First-principles data

Within r²SCAN+rVV10, O6Sc3Zr in No. 206 is found to have a shear modulus G of 73 GPa and an E of 194 GPa.
Ge2Ta3 in No. 127 was studied in r2SCAN, where its shear modulus G equals 98 GPa and its E equals 254 GPa.
Within r²SCAN+rVV10, Ba2GaRh in No. 160 is found to have a shear modulus G of 4 GPa and an E of 12 GPa.
InGaBi2 in P4/nmm was studied in r²SCAN+rVV10, where its shear modulus G equals 14 GPa and its E equals 37 GPa.